Simulation summary

At the HSE06 ΔSCF on r2SCAN+rVV10 geometries level, a surface Zn atom (bonded to 2 O and 2 F, and to F of the adsorbate; 2.7 Å below the adsorbate-free surface's top heavy atom) beside reacted HF (split into F (on Zn) and H (on O)) on fluorinated wurtzite ZnO(10-10) with 11.9 F per nm² (coverage 0.75 × 10¹⁴ cm⁻²) (remark: its lab check passed, but had no case like this; the surface is metastable, as it has a lower form; its calibration, in a metal, may not carry over; other products may be lower) shows a Zn 2p3/2 binding energy (referenced to the vacuum level of the adsorbate-free surface, calibrated to one measured line) of 1029.02 eV.